When hexagonal LaAuSn (P6$_3$mc) is calculated with r2SCAN+SOC (remark: The undoped crystal's own electrons and holes change the coefficient by 10 μV/K or more up to 10²⁰ per cm³ at 300 K, up to 10²⁰ at 600 K and up to 10²⁰ at 900 K, and the second set's often at heavier doping and lower temperature too. Those values, of which some even have their sign reversed, hang on the overlap, and on giving electrons and holes the same relaxation time. r2SCAN can close a real gap), the undoped conductivity σ along lattice vector a divided by scattering time τ at 300 K is 17 ×10¹⁸ per Ω m s, the undoped conductivity σ along lattice vector a divided by scattering time τ at 600 K is 21 ×10¹⁸ per Ω m s, the undoped conductivity σ along lattice vector a divided by scattering time τ at 900 K is 27 ×10¹⁸ per Ω m s, the undoped electrical conductivity over relaxation time along the c axis at 300 K is 6.2 ×10¹⁸ per Ω m s, the undoped electrical conductivity over relaxation time along the c axis at 600 K is 11 ×10¹⁸ per Ω m s and the undoped electrical conductivity over relaxation time along the c axis at 900 K is 18 ×10¹⁸ per Ω m s. When orthorhombic In$_2$Se$_3$ (Imm2) is calculated with r2SCAN+SOC (remark: The undoped crystal's own electrons and holes change the coefficient by 10 μV/K or more up to 10¹⁸ per cm³ at 600 K and up to 10¹⁹ at 900 K, and the second set's often at heavier doping and lower temperature too. Those values, of which some even have their sign reversed, hang on the gap, and on giving electrons and holes the same relaxation time. r2SCAN usually makes a gap too narrow. HSE06 gives these bands a gap of 1.14 eV), the undoped conductivity σ divided by scattering time τ at 600 K is 0.0081 ×10¹⁸ per Ω m s and the undoped conductivity σ divided by scattering time τ at 900 K is 0.12 ×10¹⁸ per Ω m s.